Computed values

tetragonal Ta3Cr5 in P4/mmm, no. 123 by BEEF-vdW => formation energy per atom 0.01 eV per atom
rhombohedral Mg2RhCuO6 in R3, no. 146 by DFT-r2SCAN (remark: doubtful) => formation energy per atom -1.57 eV per atom